Simulation summary

Compound & Symmetry & Method & Result \\
\hline
Cu2HgS & I-42d & DFT-r2SCAN & mean Bader charge on copper atoms 0.43 e; mean Bader charge on mercury atoms -0.06 e; mean Bader charge on sulfur atoms -0.80 e \\
AgCaLaPt & Amm2, no. 38 & DFT-r2SCAN & mean Bader charge on calcium atoms 1.37 e; mean Bader charge on lanthanum atoms 1.45 e; mean Bader charge on platinum atoms -1.70 e; mean Bader charge on silver atoms -1.12 e \\
Cs(C$_2$HO$_4$)(C$_2$H$_2$O$_4$)·2H$_2$O & P-1, no. 2 & r²SCAN+rVV10 & mean Bader charge on cesium atoms 0.92 e; mean Bader charge on hydrogen atoms 0.65 e; mean Bader charge on carbon atoms 1.75 e; mean Bader charge on oxygen atoms -1.25 e \\
Li$_2$O$_4$PbTi & Pmn2$_1$, no. 31 & DFT-r2SCAN & mean Bader charge on lithium atoms 0.90 e; mean Bader charge on lead atoms 1.33 e; mean Bader charge on titanium atoms 2.20 e; mean Bader charge on oxygen atoms -1.33 e \\
O$_9$Pr$_2$W$_2$ & P2$_1$/c, no. 14 & DFT-r2SCAN & mean Bader charge on praseodymium atoms 2.32 e; mean Bader charge on tungsten atoms 3.11 e; mean Bader charge on oxygen atoms -1.21 e \\
Mo4SnGeC2 & P-6m2 & DFT-r2SCAN & mean Bader charge on molybdenum atoms 0.93 e; mean Bader charge on tin atoms -0.23 e; mean Bader charge on germanium atoms -0.52 e; mean Bader charge on carbon atoms -1.49 e \\
Bi$_2$La$_2$Y & P4/mbm, no. 127 & r²SCAN+rVV10 & mean Bader charge on lanthanum atoms 1.24 e; mean Bader charge on yttrium atoms 0.94 e; mean Bader charge on bismuth atoms -1.71 e \\
LaAu2Al5 & Immm & DFT-r2SCAN & mean Bader charge on lanthanum atoms 1.53 e; mean Bader charge on gold atoms -3.42 e; mean Bader charge on aluminum atoms 1.06 e \\